First-principles data

compound, symmetry, system, functional, remark, lowest antisite pair formation energy [eV]
CdAsP, Pna21, elements: metals, r²SCAN, -, 2.05
NiAs-type NiPo, -, -, r²SCAN, another defect is cheaper, 3.71
L21 ZnCo2Ge, -, -, r²SCAN, -, 0.29
MgCu2SiS4, Pmn21, -, r²SCAN, -, 0.35
Ca3Ga4, Immm, -, r²SCAN, -, 2.22
GaMg2AgTe4, I-42m, -, r²SCAN, -, 0.29
GaFeMn4, C2/m, -, r²SCAN, -, 0.13
HfCu4Te4, I-42m, -, r²SCAN+rVV10, another defect is cheaper, 2.36
MgAg2SiSe4, I-4, -, HSE06, -, 0.33
IrSnSe, P21/c, elements: metals, r²SCAN+rVV10, -, 4.40
Mn4HfP2, P42/mnm, elements: metals, r²SCAN, -, 3.23
Pd2Te3, R-3m, -, r²SCAN+rVV10, -, 1.39